Simulation summary

SrYAu2Al2 (space group Pmn2_1, orthorhombic) was studied in HSE06 (remark: doubtful: it includes the strain energy of another functional's geometry), where its mixing energy relative to SrAuAl and YAuAl in the Pnma structure equals 42.08 meV per atom.